Computed values

With r2SCAN meta-GGA, we obtain for ReWMoTaSe$_8$ (space group Pmm2, orthorhombic) (remark: doubtful: it includes the strain energy of another functional's geometry) a ΔH$_{mix}$ relative to TaMo$_2$ReSe$_8$ (Pmm2) and TaW$_2$ReSe$_8$ (Pmm2) of 0.925 meV per atom.